Simulation summary

Sc2Rh2In (Immm) was studied in r2SCAN, where its ⟨ε_2^inter⟩ (800–2500 nm) equals 24. monoclinic Ba6PPt2 (C2/m) was studied in r2SCAN+rVV10, where its ⟨ε_2^inter⟩ (800–2500 nm) equals 17. Within r2SCAN, orthorhombic CuIr5Ti6 (Immm) is found to have a ⟨ε_2^inter⟩ (800–2500 nm) of 31. CaLaY2Bi4 (P2/m) was studied in r2SCAN+rVV10, where its ⟨ε_2^inter⟩ (800–2500 nm) equals 15.